We ran PBEsol on rescaled r2SCAN geometries on interstitial Ar in MoN in Pnma (most stable site, Ar takes a site of N and pushes that atom out, Ar next to 6 Mo and 9 N, host N displaced off the lattice sites, Ar taken from Ar gas) (remark: not checked against measurements; the defect's cell may have distorted, which slightly raises its energy; the small cell strains the interstitial, raising its energy) and found that its energy of solution ΔE_sol (ZPE not included) is 12.61 eV and its energy of solution corrected for zero-point vibrations using r2SCAN frequencies is 12.66 eV.

When Be on Nb's site in NbAl3 in I4/mmm (rich limits set by the pure elements or spontaneous vacancies, ignoring other compounds) is calculated with PBEsol on r2SCAN geometries (remark: not checked against measurements), the heat of solution of bulk beryllium at the Nb-rich limit is 3.57 eV and the heat of solution of bulk beryllium at the Al-rich limit is 1.87 eV.

We ran rev-vdW-DF2 on r2SCAN+rVV10 geometries on one He atom in amorphous-phase CaMgSi2O6 (most stable site in a single supercell, center 2.6 Å from the nearest unperturbed host atom, shortest guest–host distance d(He–O) = 2.65 Å) (remark: not checked against measurements; a learned potential made the glass) and found that its gas insertion energy E_ins (w.r.t. the free gas, negative for binding) is 0.04 eV.

We ran PBEsol on rescaled r2SCAN geometries on interstitial S in RhAl in Pm-3m (most stable site, S next to 2 Al and 4 Rh, S taken from H2S with release of H2) (remark: not checked against measurements; the small cell strains the interstitial, raising its energy) and found that its energy of solution ΔE_sol (ZPE not included) is 5.45 eV and its energy of solution corrected for zero-point vibrations using r2SCAN frequencies is 5.40 eV.

When interstitial Ir in amorphous Na2Si2O5 (charge q = +3, EF − E_VBM = Eg/2, mean of the per-cell minimum-energy sites) is calculated with DFT (r2SCAN) (remark: not checked against measurements; a learned potential made the glass), the E_sol (ref. bulk Ir) is 5.06 eV and the formation energy with μ_Ir set to the energy of an isolated Ir atom is -2.05 eV.

When Be on N's site in WN in Pm-3m is calculated with DFT (r2SCAN) (remark: not checked against measurements), the solution energy of Be relative to bulk Be and N2 is 1.96 eV.

When a silicon substitutional on aluminum in Ta2AlC (tantalum aluminum carbide) in P63/mmc is calculated with optB86b-vdW on r2SCAN geometries (remark: not checked against measurements), the defect formation energy of dissolved Si, chemical potentials fixed by bulk Si and bulk Al is 0.18 eV.

We ran rev-vdW-DF2 on r2SCAN+rVV10 geometries on one CO2 molecule in borosilicate glass (Si30B8O72 model, Si:B = 15:4) (most stable site in a single supercell, center 2.8 Å from the nearest unperturbed host atom, shortest guest–host distance d(C–O) = 2.84 Å) (remark: not checked against measurements; the glass is a bond-switching model) and found that its gas insertion energy E_ins (w.r.t. the free gas, negative for binding) is -0.43 eV.

We ran PBEsol on r2SCAN geometries on hafnium at an interstitial site in Ta5N6 (tantalum nitride) in P63/mcm (remark: not checked against measurements; it pushes an atom of Ta off its site) and found that its dissolution energy of Hf, referenced to bulk Hf is -0.37 eV.

When a beryllium substitutional on silicon in Mo3Si (molybdenum silicide) in Pm-3n (element-rich limits at μi = μi(pure element) or where a vacancy formation energy reaches zero, other compounds neglected) is calculated with DFT (r2SCAN) (remark: not checked against measurements), the heat of solution of bulk beryllium at the Mo-rich limit is -0.41 eV and the heat of solution of bulk beryllium at the Si-rich limit is 0.91 eV.

We ran RPBE on r2SCAN geometries on magnesium at an interstitial site in MoP (molybdenum phosphide) in P-6m2 (remark: not checked against measurements) and found that its dissolution energy of Mg, referenced to bulk Mg is 5.83 eV.

When interstitial Rh in amorphous Ta2N (starting positions at the largest voids, after relaxation, mean over sites) is calculated with DFT (r2SCAN) (remark: not checked against measurements; a learned potential made the glass; an estimate, as the glass settled further at some sites), the E_sol (ref. bulk Rh) is -0.59 eV.